Sr3InAlSi2 [Imm2], (010) surface, 4.8 Å film; r2SCAN meta-GGA; density of states within about 0.2 eV of the Fermi level 0.893 states/eV per atom
RuCuAl4, slab cut parallel to the (100) plane, about 12 Å thick, with Ni for the outermost Al; r2SCAN meta-GGA; density of states within about 0.2 eV of the Fermi level 0.489 states/eV per atom
HfNiSi3 [No. 65]; DFT-LDA; density of states within about 0.2 eV of the Fermi level 0.203 states/eV per atom
Pd13Sn2(010) surface [No. 2], 11.9 Å film; GGA-PBEsol; density of states within about 0.2 eV of the Fermi level 1.086 states/eV per atom
HfPtPd2(100) surface [No. 139], 7.9 Å film; GGA-PBEsol; density of states within about 0.2 eV of the Fermi level 0.325 states/eV per atom
Ti2CoGa(110) surface [No. 123], 9.8 Å film; HSE06 hybrid DFT; density of states within about 0.2 eV of the Fermi level 0.524 states/eV per atom
LaAu2AgAl2 [P-3m1], (11-20) surface, 11.0 Å film; DFT-LDA; density of states within about 0.2 eV of the Fermi level 0.510 states/eV per atom
Pd4Cu5(110) surface [No. 139], 11.3 Å film; GGA-PBEsol; density of states within about 0.2 eV of the Fermi level 0.653 states/eV per atom
HfZrVS6 [P312]; rVV10; density of states within about 0.2 eV of the Fermi level 0.537 states/eV per atom; spin polarisation near the Fermi level 97.00 %; shear modulus (Hill average) 23.85 GPa; Young's modulus (Hill average) 59.83 GPa; elastic constant C11 127.0 GPa; elastic constant C12 28.03 GPa
La3FeGa3Ge2(10-10) surface [No. 189], 18.5 Å film; r2SCAN meta-GGA; density of states within about 0.2 eV of the Fermi level 0.308 states/eV per atom
Heusler MnCu2In; OFR2; density of states within about 0.2 eV of the Fermi level 0.356 states/eV per atom; mean Fermi velocity 7.739 10⁵ m/s; spin polarisation near the Fermi level -16.53 %; largest spin moment on one atom 3.807 μB
Mg3Pt7, (100) film, about 14 Å thick ({110} on the underlying cubic axes), with Cd for the outermost Mg; HSE06 hybrid DFT; density of states within about 0.2 eV of the Fermi level 0.422 states/eV per atom